CsKCdSn (Amm2), neutral K-on-Cs antisite, 32-atom cell by rev-vdW-DF2 => computed energy separation between the highest filled and lowest empty states 0.136 eV
KMg4Bi3 intermetallic (P4/mmm), neutral interstitial magnesium, 32-atom cell by LAK => computed energy separation between the highest filled and lowest empty states 0.000 eV
TiSi2-type RuAl2, manganese-on-ruthenium substitution, 25% Mn by ωB97X (remark: doubtful: the moment doesn't fit the electron count, so bands are partly filled on this k-mesh) => computed energy separation between the highest filled and lowest empty states 0.000 eV, total magnetization of the cell 0.833 μ_B, maximum site-projected spin moment 2.753 μ_B
CsSnSb (cesium tin antimonide) (P6_3mc), tellurium-on-antimony substitution, 1 in 8 by HSE => computed energy separation between the highest filled and lowest empty states 0.000 eV
Nb3Se5 (niobium selenide) (P1), neutral selenium vacancy (site 7 of 10), 48-atom cell by HSE => computed energy separation between the highest filled and lowest empty states 0.025 eV
CrNiF6 (chromium nickel fluoride) (R-3), chlorine-on-fluorine substitution, 1 in 24 by HSE => computed energy separation between the highest filled and lowest empty states 2.106 eV, total magnetization of the cell 0.000 μ_B, maximum site-projected spin moment 1.817 μ_B
CdHg4S2Se3 (Imm2), neutral interstitial mercury, 30-atom cell by HSE => computed energy separation between the highest filled and lowest empty states 0.000 eV
RbAuTe (rubidium gold telluride) (P6_3/mmc) by HSE => computed energy separation between the highest filled and lowest empty states 0.047 eV
stannite Cu2CdGeTe4, rhenium-on-cadmium substitution, 1 in 4 by HSE (remark: doubtful: the moment doesn't fit the electron count, so bands are partly filled on this k-mesh) => computed energy separation between the highest filled and lowest empty states 0.000 eV, total magnetization of the cell 1.509 μ_B, maximum site-projected spin moment 1.003 μ_B
K7TaAs4 (potassium tantalum arsenide) (Pmn2_1), neutral arsenic vacancy (8-fold site), 24-atom cell by TM => computed energy separation between the highest filled and lowest empty states 0.278 eV
MgBrAt (C2/m), aluminum-on-magnesium substitution, 1 in 12 by DSH => computed energy separation between the highest filled and lowest empty states 1.833 eV, total magnetization of the cell 1 μ_B, maximum site-projected spin moment 0.321 μ_B
NiCl2 (nickel chloride) (P6_3mc), tellurium-on-chlorine substitution (site 2 of 2), 1 in 16 by HSE => computed energy separation between the highest filled and lowest empty states 0.000 eV, total magnetization of the cell 15 μ_B, maximum site-projected spin moment 1.640 μ_B
InGa2AlSb4 (indium gallium aluminum antimonide) (P-42m), tin-on-gallium substitution, 1 in 8 by BEEF-vdW => computed energy separation between the highest filled and lowest empty states 0.000 eV
ordered InP0.25As0.75 (Pmn2_1), neutral arsenic vacancy (site 1 of 3), 32-atom cell by DFT-LDA => computed energy separation between the highest filled and lowest empty states 0.000 eV
AgCuF6 (silver copper fluoride) (P312), neutral interstitial silver, 24-atom cell by GGA-PBEsol => computed energy separation between the highest filled and lowest empty states 0.000 eV
SnGe4Si7 (Cm) by AM05 => computed energy separation between the highest filled and lowest empty states 0.188 eV
UCu2P2O10 (C2/m), nitrogen-on-oxygen substitution (site 4 of 4), 1 in 20 by r²SCANh => computed energy separation between the highest filled and lowest empty states 2.444 eV, total magnetization of the cell 1 μ_B, maximum site-projected spin moment 0.766 μ_B
V5O12 (P1), neutral O vacancy (site 8 of 12), 34-atom cell by WC => computed energy separation between the highest filled and lowest empty states 0.000 eV
SrWF5 (strontium tungsten fluoride) (C2/c) by DFT-LDA => computed energy separation between the highest filled and lowest empty states 0.000 eV
CrN (I4/mmm) by r²SCAN+rVV10 => computed energy separation between the highest filled and lowest empty states 0.196 eV
GaAl5As2Sb4 (P3m1), zinc-on-gallium substitution, 1 in 4 by LDA+U => computed energy separation between the highest filled and lowest empty states 0.000 eV
ordered PtS0.8Se1.2 (P3m1), niobium-on-platinum substitution (site 4 of 5), 20% Nb by HSE06+D3(BJ) => computed energy separation between the highest filled and lowest empty states 0.000 eV
Sb4Te2Se (C2/m) by HSE06+D3(BJ) => computed energy separation between the highest filled and lowest empty states 0.000 eV
Cu2InAlO4 (copper indium aluminum oxide) (Pmma), lead-on-copper substitution (site 1 of 2), 1 in 8 by AM05+U => computed energy separation between the highest filled and lowest empty states 0.000 eV